{"formula": "fluorine substituting for oxygen in amorphous indium zinc oxide with In:Zn = 1:3", "case": "on a fourfold-coordinated O site with Zn (1.99, 2.02 Å) and In (2.13, 2.30 Å) neighbors in the defect-free host", "xc": "HSE06", "remark": "a learned potential made the glass; not checked against measurements; one site in one model", "reaction energy of filling the O vacancy (negative if favourable) (from ½F2, charge 0 when empty and +1 when filled, Fermi level at the conduction band minimum) [eV]": -3.99, "reaction energy of filling the O vacancy (negative if favourable) (from ½F2, charge +2 when empty and +1 when filled, Fermi level at the conduction band minimum) [eV]": -3.72}
{"formula": "amorphous SiO2 film surface with an areal OH density of 4.1/nm²", "case": "reaction O-H* + SiMe(NMe2)3 → O-SiMe(NMe2)2* + HNMe2 (SiMe(NMe2)3 = tris(dimethylamino)(methyl)silane), slab cell with a surface area of 1.45 nm²", "xc": "optB88-vdW//r²SCAN+rVV10", "remark": "not checked against measurements; one patch of a glass that a learned potential made; the slab has a lower form", "reaction energy (from the separated reactants to the adsorbed products) [eV]": -1.79, "reaction energy (from the separated reactants to the separated products) [eV]": -1.46, "desorption energy of the gaseous product [eV]": 0.32}
{"formula": "4H-SiC", "sg": "P63mc", "case": "vacancy of Si, 4H polytype, charge -2, spin 1, on the quasi-cubic site of Si, about Cs symmetry, nucleus: C with 4 Si at 1.88 to 1.89 Å, 3.13 Å from the atom with the most spin", "xc": "r²SCAN on HSE06 geometries", "remark": "not fully relaxed", "net spin on the atom (in its Voronoi cell) [electrons]": 0.039}
{"formula": "amorphous In-Ga-Zn-O (In:Ga:Zn = 1:1:2)", "case": "O atom (bonded to 1 In, 2 Ga and 1 Zn at 1.85 to 2.33 Å), quenched sample no. 3, free of defects", "xc": "HSE06 on r²SCAN geometries", "remark": "such values missed their lab check; a learned potential made the glass", "quadrupole coupling C_Q of ¹⁷O [MHz]": 3.48}
{"formula": "amorphous InGaZnO4 (cooled at 3 K/ps)", "case": "O atom (of those within 4 Å) whose 1s level changes most at an O vacancy holding two H (charge 0)", "xc": "r²SCAN ΔSCF", "remark": "not checked against measurements; a learned potential made the glass; some sites include a lasting rearrangement of the glass", "core-level O 1s binding-energy shift (relative to its element's mean in the defect-free film, mean over 7 sites) [eV]": -0.23, "core-level O 1s binding-energy shift (relative to its element's mean in the defect-free film, lowest of 7 sites) [eV]": -0.68, "core-level O 1s binding-energy shift (relative to its element's mean in the defect-free film, highest of 7 sites) [eV]": 0.20, "scatter (1σ) of the core-level O 1s binding-energy shift (over 7 sites) [eV]": 0.33}
{"formula": "CO on a (2×1)-O overlayer at threefold hollows on Mo(110), θ_O = 1/2 ML", "case": "molecular adsorption, coverage 0.89 nm⁻²", "xc": "RPBE", "remark": "not checked against measurements", "adsorption energy (negative if bound) [eV]": -0.84}
{"formula": "NiAl", "sg": "Pm-3m", "case": "slip by [001] on (110), under 2% tensile biaxial strain in the plane", "xc": "PBEsol on r²SCAN geometries", "remark": "not checked against measurements", "unstable stacking fault energy (also relaxed sideways) [mJ/m²]": 733}
{"formula": "amorphous Al2O3 film surface with an areal OH density of 7.2/nm²", "case": "reaction SnCl4 → SnCl3* + Cl*, slab cell with a surface area of 1.11 nm²", "xc": "rev-vdW-DF2//r²SCAN+rVV10", "remark": "r2SCAN+rVV10 missed its lab check on barriers; one patch of a glass that a learned potential made; other bonds change too; the slab has a lower form", "activation barrier (from the adsorbed state) [eV]": 0.49, "transition-state energy (relative to the separated reactants) [eV]": -0.75}
{"formula": "monoclinic HfO2", "case": "native O interstitial, charge -2, atom: Hf with 8 O at 2.05 to 2.36 Å, 2.1 Å from the defect", "xc": "PBEsol ΔSCF on r²SCAN geometries", "remark": "such values missed their lab check, which had only other elements; the frozen core may make Hf's shifts 10 to 20% too large", "core-level Hf 4f binding-energy shift (relative to the perfect crystal) [eV]": -0.62}
{"formula": "hydrogen-passivated silicon (110) surface outside the reaction site", "case": "reaction C2H2(g) → C2H2* (addition to dangling bonds; one C atom bonds to each site) at two top atoms that surface each other across a trough (bare Ge and bare Ge), lateral cell area of 1.25 nm²", "xc": "transition-state theory on rev-vdW-DF2//r²SCAN+rVV10", "remark": "r2SCAN+rVV10 missed its lab check on barriers; a lower path may exist", "log10 of the rate of crossing the barrier in s⁻¹ (from the gas at 1 Torr, per free site, 400 °C)": 4.4, "log10 of the rate of crossing the barrier in s⁻¹ (from the gas at 1 Torr, per free site, 600 °C)": 4.4, "log10 of the rate of crossing the barrier in s⁻¹ (from the gas at 1 Torr, per free site, 800 °C)": 4.4, "log10 of the rate of crossing the barrier in s⁻¹ (from the gas at 1 Torr, per free site, 1000 °C)": 4.5}
{"formula": "pseudomorphic osmium on iridium (111)", "xc": "r²SCAN+rVV10", "remark": "this method missed its lab check on wetting", "energy per atom to add monolayer 1 from the unstrained bulk metal (negative if it wets) [eV]": 0.38, "energy per atom to add monolayer 2 from the unstrained bulk metal [eV]": -0.13, "energy per atom to add monolayer 3 from the unstrained bulk metal [eV]": -0.01, "change in surface energy from the first monolayer, against the bulk metal [J/m²]": 0.96, "binding energy per atom of the first monolayer against free atoms (positive if bound) [eV]": 8.18, "energy per atom to bury the first monolayer under the substrate's top layer [eV]": -0.39}
{"formula": "the reaction RhH(CO)2* → Rh(CO)2* + H* on Rh(111)", "xc": "rev-vdW-DF2", "Rh-H distance in the transition state (breaking bond) [Å]": 2.43, "magnitude of the transition state's imaginary frequency (rigid slab) [cm-1]": 508, "net Bader charge on the adsorbate in the transition state [e]": -0.46, "zero-point correction to the forward barrier [eV]": -0.05}
{"formula": "Si3N4(0001) (β phase) covered by NH2 at 6.0 per nm² and NH at 6.0 per nm²", "case": "etch step (*N)SiF3 + NH3(g) → *NH + SiF3(NH2)(g) (NH3 breaking the last Si-N back bond; once the site has reacted with 2 HF), A = 1.50 nm² per surface cell", "xc": "HSE06-D3(BJ)//r²SCAN+rVV10", "remark": "r2SCAN+rVV10 missed its lab check on barriers; a higher saddle may lie on the way; the saddle covers only a later part of the step", "activation barrier (from the adsorbed state) [eV]": 1.04, "transition-state energy (relative to the separated reactants) [eV]": 0.42}
{"formula": "dissociation step *C2H5 → *CH3 + *CH2 on the (110) facet of RhAl terminated by both Al and Rh", "xc": "RPBE//rev-vdW-DF2", "remark": "not checked against measurements", "reaction energy (each species adsorbed separately) [eV]": 0.80}
{"formula": "gas-phase electron-impact dissociative ionization MoO2ClI + e⁻ → I⁺ + MoO2Cl + 2e⁻", "xc": "CCSD(T)//ωB97X-D3(BJ)", "remark": "not checked against measurements; some of this molecule's thresholds have a large triples correction; includes a large, rough spin-orbit shift", "thermochemical threshold energy at 0 K [eV]": 13.10}
{"formula": "amorphous silicon nitride with 20 at.% incorporated H (SiN:H, simulated as Si44N62H26)", "case": "reaction Si-N + NH3 → Si-NH2 + H-N of one molecule with one Si-N bond, one bond picked for low TS energy, r = 1.78 Å, attacked Si coordination: 1 H + 3 N, leaving N coordination: 3 Si (107°, 120° to the bond)", "xc": "r²SCAN+rVV10", "remark": "barely checked against measurements; the glass is a bond-switching model; probably about 0.2 eV too low, to judge by coupled cluster on molecules", "transition-state energy (relative to the free gas and the empty glass) [eV]": 0.38, "activation barrier (from the molecule's lowest state beside the bond) [eV]": 0.11}